r²SCAN run on TiNbC2 (space group #123) finished: phonon energy at 50% accumulation of the 77 K electrical resistivity = 22 meV
r²SCAN run on VWMo (space group #107) finished: phonon energy at 50% accumulation of the 77 K electrical resistivity = 19 meV
PBEsol + spin-orbit coupling run on VW2Mo (space group F-43m) finished: phonon energy at 50% accumulation of the 77 K electrical resistivity = 21 meV
r²SCAN run on Rh2ZnIn (space group #123) finished: phonon energy at 50% accumulation of the 77 K electrical resistivity = 14 meV